Formula, Case, Theory, Remark, ⁷¹Ga quadrupolar coupling constant C_Q [MHz]
amorphous Ga-Zn-O with Ga:Zn = 2:1, "Ga atom (bonded to 4 O; 3.98 Å from the defect) at an O vacancy (charge 0; the missing O was bonded to 3 Ga; nearest metals Ga at 1.6 Å, Ga at 1.7 Å, Ga at 2.4 Å, Ga at 2.8 Å and Zn at 3.1 Å)", HSE06 on r2SCAN geometries, such values missed their lab check; a learned potential made the glass; includes a lasting rearrangement of the glass, 22.9